Within DFT (r2SCAN), S at an interstitial site (S<sub>i</sub>) in orthorhombic TiSi<sub>2</sub> (Cmcm, orthorhombic) (S absorbed from S<sub>2</sub> gas into its preferred site, coordinated to 3 Si and 2 Ti) (remark: not checked against measurements) is found to have an energy of solution ΔE<sub>sol</sub> (ZPE not included) of 4.29 eV and a zero-point-corrected energy of solution ΔE<sub>sol</sub> of 4.35 eV.
Within DFT (r2SCAN), C at an interstitial site (C<sub>i</sub>) in cubic W (Pm-3n, cubic) (lowest-energy site, C coordinated by 5 W, relative to C in diamond) (remark: this method missed its lab check on heats of solution) is found to have an energy of solution ΔE<sub>sol</sub> (ZPE not included) of 1.92 eV.
Within PBEsol on r²SCAN geometries, La on the Ta site (LaTa) in hexagonal TaSi<sub>2</sub> (P6<sub>2</sub>22, hexagonal) (remark: not checked against measurements) is found to have a defect formation energy of dissolved La, chemical potentials fixed by bulk La and bulk Ta of 3.93 eV.
an extra Ni atom in amorphous Zn2SiO4 (charge -1, Fermi level at mid-gap, mean over cells' lowest sites) was studied in HSE06 on r²SCAN geometries (remark: not checked against measurements; a learned potential made the glass), where its solution energy relative to a free Ni atom equals -0.49 eV.
Fluorine trapped by the nickel vacancy in trigonal Al<sub>3</sub>Ni<sub>2</sub> (P-3m1, trigonal) (F coordinated by 2 Al, vacancy formation energy included, F from HF releasing H<sub>2</sub>, removed Ni referenced to elemental Ni) was studied in r²SCAN+rVV10 on rescaled r²SCAN geometries (remark: not checked against measurements), where its energy of solution ΔE<sub>sol</sub> (ZPE not included) equals 1.24 eV and its energy of dissolution (r2SCAN ZPVE included) equals 1.18 eV.
He trapped at a vacancy of Al in TiAl3 (I4/mmm) (the lowest of the inequivalent Al sites, He next to 4 Ti and 8 Al, including the vacancy's formation, He taken from He gas, removed Al referred to the pure element) was studied in PBEsol on rescaled r²SCAN geometries (remark: not checked against measurements), where its energy of solution ΔE<sub>sol</sub> (ZPE not included) equals 3.39 eV and its energy of dissolution (r2SCAN ZPVE included) equals 3.45 eV.
Sb on the N site (SbN) in trigonal Nb<sub>2</sub>N (P-31m, trigonal) (lowest of the nonequivalent sites, elemental-reference or zero-vacancy-energy bounds for the rich limits, equilibrium with other compounds disregarded) was studied in optB86b-vdW on r²SCAN geometries (remark: not checked against measurements), where its Sb impurity formation energy in the Nb-rich limit, referenced to bulk Sb equals 5.71 eV and its Sb impurity formation energy in the N-rich limit, referenced to bulk Sb equals 8.86 eV.
Within PBEsol on r²SCAN geometries, an added Ir atom in a-MgSiO<sub>3</sub> (charge -1, Fermi level at the gap centre, ⟨lowest-energy site⟩ averaged over the simulation cells) (remark: not checked against measurements; a learned potential made the glass) is found to have a solution energy with respect to elemental bulk Ir of 4.60 eV and a solution energy relative to a free Ir atom of -3.77 eV.
One H2O molecule in amorphous Y2Si2O7 (at one cell's lowest site, centred 2.19 Å from the nearest atom of the undisturbed glass, closest contact H to O 1.23 Å) was studied in PBE0-D3(BJ) on r²SCAN+rVV10 geometries (remark: not checked against measurements; a learned potential made the glass; for the intact gas, which may also react with the glass), where its insertion energy (from the gas phase, negative when bound) equals -1.41 eV.
Within optB86b-vdW on r²SCAN geometries, Pt on the Ti site (PtTi) in hexagonal Ti<sub>3</sub>SiC<sub>2</sub> (P6<sub>3</sub>/mmc, hexagonal) (energetically preferred site among the inequivalent ones) (remark: not checked against measurements) is found to have a defect formation energy of dissolved Pt, chemical potentials fixed by bulk Pt and bulk Ti of 2.73 eV.
Au on C's site in Ta2AlC (P63/mmc) was studied in RPBE on r²SCAN geometries (remark: not checked against measurements), where its solution energy of Au relative to bulk Au and diamond equals 7.93 eV.
Vanadium at an interstitial site in cubic TaC (Fm-3m, cubic) was studied in RPBE on r²SCAN geometries (remark: not checked against measurements), where its V defect formation energy (reference: elemental bulk V) equals 7.58 eV.
Within optB86b-vdW on r²SCAN geometries, Fe at an interstitial site (Fe<sub>i</sub>) in tetragonal Ti<sub>2</sub>N (P4<sub>2</sub>/mnm, tetragonal) (remark: not checked against measurements) is found to have a Fe defect formation energy (reference: elemental bulk Fe) of 3.01 eV.
Within DFT (r2SCAN), In on the Hf site (InHf) in cubic HfN (Fm-3m, cubic) (remark: not checked against measurements) is found to have a defect formation energy of dissolved In, chemical potentials fixed by bulk In and bulk Hf of 5.08 eV.
Nitrogen trapped by the boron vacancy in hexagonal HfB<sub>2</sub> (P6/mmm, hexagonal) (2 B in the N coordination shell, counting B vacancy formation relative to pure B, N supplied by NH<sub>3</sub> with loss of H<sub>2</sub>) was studied in DFT (r2SCAN) (remark: not checked against measurements), where its energy of solution ΔE<sub>sol</sub> (ZPE not included) equals 4.76 eV and its zero-point-corrected energy of solution ΔE<sub>sol</sub> equals 4.31 eV.
La on the Nb site (LaNb) in hexagonal NbN (P-6m2, hexagonal) (chemical potentials bounded by the elemental phases or spontaneous vacancy formation, competing compounds not considered) was studied in PBEsol on r²SCAN geometries (remark: not checked against measurements), where its La impurity formation energy in the Nb-rich limit, referenced to bulk La equals 3.87 eV and its La impurity formation energy in the N-rich limit, referenced to bulk La equals 1.21 eV.
Within PBEsol on r²SCAN geometries, an extra Mn atom in hydrogenated amorphous silicon carbonitride (SiCN:H) with 39% H (charge +2, Fermi level at mid-gap, mean over cells' lowest sites) (remark: not checked against measurements; the glass is a bond-switching model; the glass settled further in some cells) is found to have a solution energy with respect to elemental bulk Mn of 3.58 eV and a solution energy relative to a free Mn atom of -0.97 eV.
Pd at an interstitial site (Pd<sub>i</sub>) in trigonal V<sub>2</sub>N (P-31m, trigonal) was studied in PBEsol on r²SCAN geometries (remark: not checked against measurements), where its Pd defect formation energy (reference: elemental bulk Pd) equals 5.19 eV.
sp²-bonded amorphous BN with a single Ni interstitial (charge +1, Fermi level at the gap centre, ⟨lowest-energy site⟩ averaged over the simulation cells) was studied in PBEsol on r²SCAN geometries (remark: not checked against measurements; the glass is a bond-switching model; the glass settled further in some cells), where its solution energy with respect to elemental bulk Ni equals 1.41 eV and its solution energy relative to a free Ni atom equals -4.05 eV.
Within HSE06 on r²SCAN geometries, interstitially incorporated Sn in H-containing amorphous SiOCN (11% H) (charge +1, Fermi level at the gap centre, ⟨lowest-energy site⟩ averaged over the simulation cells) (remark: not checked against measurements; the glass is a bond-switching model) is found to have a solution energy relative to a free Sn atom of -0.75 eV.
Within DFT (r2SCAN), Li on the Al site (LiAl) in cubic AlRh (Pm-3m, cubic) (chemical potentials bounded by the elemental phases or spontaneous vacancy formation, competing compounds not considered) (remark: not checked against measurements; may not be converged with the cell's size) is found to have a Li impurity formation energy in the Rh-rich limit, referenced to bulk Li of -1.61 eV and a Li impurity formation energy in the Al-rich limit, referenced to bulk Li of 0.17 eV.
an added Mn atom in a-HfO<sub>2</sub> (charge +2, Fermi level at the gap centre, ⟨lowest-energy site⟩ averaged over the simulation cells) was studied in DFT (r2SCAN) (remark: not checked against measurements; a learned potential made the glass; the glass settled further in some cells), where its solution energy with respect to elemental bulk Mn equals -0.84 eV and its solution energy relative to a free Mn atom equals -4.06 eV.
an added Co atom in a-HfAl<sub>2</sub>O<sub>5</sub> (charge state q = 0, lowest-energy site per supercell, averaged over supercells) was studied in DFT (r2SCAN) (remark: not checked against measurements; a learned potential made the glass; the glass settled further in some cells), where its solution energy with respect to elemental bulk Co equals 2.33 eV and its solution energy relative to a free Co atom equals -2.29 eV.
Au on Nb's site in NbSi2 (P6222) (rich limits set by the pure elements or spontaneous vacancies, ignoring other compounds) was studied in DFT (r2SCAN) (remark: not checked against measurements), where its Au impurity formation energy in the Nb-rich limit, referenced to bulk Au equals 3.82 eV and its Au impurity formation energy in the Si-rich limit, referenced to bulk Au equals 2.21 eV.